compound & symmetry & functional & closest Sn–O contact distance [Å] & closest In–O contact distance [Å] & closest K–O contact distance [Å] \\
\hline
K2In2SnO6 & C2/m & DFT-r2SCAN & 2.09 & 2.19 & 2.74 \\